| formula | space group | system | theory | result |
|---|---|---|---|---|
| GeO8SiSnZr | I-4m2, No. 119 | - | PBEsol | static dielectric constant κ 12.2 |
| beta-Al9Mn3Si | - | gallium incorporated on the aluminum sublattice (Ga(Al)) (13-fold site), substituted fraction x = 1/18 | PET-OMat-S (machine-learned potential) | substitution energy E_sub 0.34 eV |
| GeLaNPd | P4/nmm, No. 129 | - | PET-MAD-S 1.6 (machine-learned potential) | bulk elastic modulus 116 GPa |
| USbS | P4/nmm | - | HSE06 | total magnetic moment per atom 0.97 μB per atom |